## indium aluminum nitride (InAlN2) (P3m1), (0001) biaxial strain, ε = +1.5%
PET-OMat-S (machine-learned potential) results
E_strain: 5.202 meV/atom
avg. in-plane stress (+ = tension): 4.111 GPa

## tungsten molybdenum telluride (WMoTe4) (P-6m2), (0001) biaxial strain, ε = +1.6%
LDA results
E_strain: 5.882 meV/atom
avg. in-plane stress (+ = tension): 2.575 GPa